Simulation summary

- Zn-doped InAlP2 (P-4m2, 6.25% of In sites substituted, 6.8×10²⁰ cm⁻³), ordered alloy, periodic array of neutral dopants, at the undoped r2SCAN lattice, no spin-orbit coupling: LAK on r2SCAN geometries (remark: not checked against measurements) number of free holes per dopant 1
- interstitially incorporated Zn in amorphous Ga2O3, charge +2, mean over cells: DFT (r2SCAN) (remark: a learned potential made the glass) Bader charge of Zn (at the start of migration) 1.33 e, net spin moment (at the start of migration) 0.0 μB, distance from Zn to its nearest atom (at the start of migration) 1.92 Å, strain energy of the glass (at the start of migration) 2.25 eV
- Zr2Al2O7 in non-crystalline form, reaction Zr-O + HBr → Zr-Br + H-O of one molecule with one Zr-O bond, at one 2.17 Å bond picked for a low transition state and for a low product, with the attacked Zr bonded to 7 O, and the leaving O to 1 Al and 2 Zr at angles of 99° and 138° to the bond: PBE0-D3(BJ) on r2SCAN+rVV10 geometries (remark: the same calculation in r2SCAN+rVV10 missed its lab check on reaction energies; a learned potential made the glass; other bonds change too; the search is unsure in glasses with a metal; the molecule falls apart with no barrier; the attacked bond doesn't fully break) reaction energy (from the free gas and the empty glass, negative if favourable) -0.66 eV
- bare Rh(111) slab, surface Rh atom (bonded to 9 Rh, and to Cl and Si of the adsorbate; 0.1 Å above the adsorbate-free surface's top heavy atom) beside reacted SiHCl3 (split into Cl2Si (on Rh), H (on Rh) and Cl (on Rh)), coverage 1.01 per nm²: PBEsol ΔSCF on r2SCAN+rVV10 geometries (remark: its lab check passed, but had no case like this; other products may be lower) core-level Rh 3d5/2 binding energy (from the Fermi level, calibrated to one measured line) 306.95 eV, core-level Rh 3d5/2 binding-energy shift (relative to the substrate's own line) -0.27 eV
- amorphous Ga-Zn oxide (Ga:Zn = 2:1), O atom (neighbours Ga at 1.89 Å (which has 4 O), Ga at 1.91 Å (4 O), Zn at 2.11 Å (4 O), Zn at 2.20 Å (4 O)), defect-free, quenched sample 2, 1 eV broadening, energy scale calibrated to ZnO's measured peak: r2SCAN with half a core hole (remark: not checked against measurements; a learned potential made the glass) peak cross-section of the O K-edge absorption (1st of 2 peaks) 1.36 Mb, peak cross-section of the O K-edge absorption (2nd of 2 peaks) 1.08 Mb
- α-AlF3(01-12) at its fivefold site, ligand transfer F* + AlCl(CH3)2 → Cl* + AlF(CH3)2, which hands Cl to a top Al atom (originally bonded to 5 F; already with 2 Cl in place of as many F), 1.92 nm² cell: r2SCAN+rVV10 (remark: not checked against measurements; other bonds change too; the ligand ends on another atom) reaction energy (from the separated reactants to the separated products) 0.58 eV, desorption energy of the gaseous product 1.63 eV
- aqueous oxidation of the Si-Si bond of SiH-Si at a corner of a ten-atom cage cut from silicon and capped with H, as on a (111) face (a cluster model of silicon) by peracetic acid with HF, 3 further explicit waters, etchant at 1 mol/L, its parts already together, multistep oxidation: LC-ωPBE-D3(BJ)/SMD//B3LYP-D4 (remark: this method missed its lab check; the change with temperature is unreliable) log10 of the Eyring rate per bond in s⁻¹ (80 °C, 1 mol/L of preassociated etchant) -8.6
- reaction SiH2I2* → SiH2I* + I* on Si-terminated PtSi(011) (axes b < a < c) precovered with 17.7 Pt per nm², 1.58 nm² cell: r2SCAN+rVV10//rev-vdW-DF2 (remark: the same calculation in rev-vdW-DF2 missed its lab check on clean surfaces' barriers; the surface itself rearranges; an adsorbed state may be short-lived; the saddle is mainly another motion than the bond's breaking; further bonds break past the saddle) reverse activation barrier from the separately adsorbed products 1.66 eV
- wurtzite GaN, complex formed by interstitial Be and a Be atom occupying a Ga lattice site (Be_i–Be_Ga), charge +1, Cs symmetry, local vibrational mode: the 10th highest of 10, shared by the defect's Be and Be, in a phonon gap: DFT (r2SCAN) angle of the motion from the c axis (for the defect's Be with the longer distance to its nearest N) 90 degrees
- gas-phase conversion of In(CH3)2F to In(CH3)F2 via protonolysis by HF with release of CH4: transition-state theory with Eckart tunneling on ωB97M-V//ωB97X-D3(BJ) (remark: this method missed its lab check on rates) log10 of the rate constant in cm³ molecule⁻¹ s⁻¹ (100 °C, high-pressure limit) -17.1, log10 of the rate constant in cm³ molecule⁻¹ s⁻¹ (200 °C, high-pressure limit) -16.2, log10 of the rate constant in cm³ molecule⁻¹ s⁻¹ (300 °C, high-pressure limit) -15.6, log10 of the rate constant in cm³ molecule⁻¹ s⁻¹ (400 °C, high-pressure limit) -15.1
- cubic Y2O3 [Ia-3], Co on Y's site, charge -2, spin 1, on the Y site with 6 O at a mean 2.28 Å, about C1 symmetry, nucleus: O with 1 Co at 2.01 Å and 3 Y at 2.23 to 2.30 Å, 2.01 Å from the atom with the most spin: r2SCAN on HSE06 geometries quadrupole coupling eQVzz/h of ¹⁷O -2.00 MHz, net spin on the atom (in its Voronoi cell) 0.020 electrons
- oxidative addition reaction MoCl4 + Cl2 → MoCl6 in the gas phase: transition-state theory with Eckart tunneling on ωB97M-V//ωB97X-D3(BJ) (remark: this method missed its lab check on rates; needs a change of spin, so may be far slower; may be far slower at low pressure; a path in another spin may be far faster) log10 of the reaction probability per collision (100 °C, triplet path, high-pressure limit) -17.9, log10 of the reaction probability per collision (200 °C, triplet path, high-pressure limit) -15.0, log10 of the reaction probability per collision (300 °C, triplet path, high-pressure limit) -13.0, log10 of the reaction probability per collision (400 °C, triplet path, high-pressure limit) -11.6